First-principles data

HSE06 hybrid DFT predicts that Sr3WO6 (Fm-3m) has a calculated energy gap of 4.27 eV.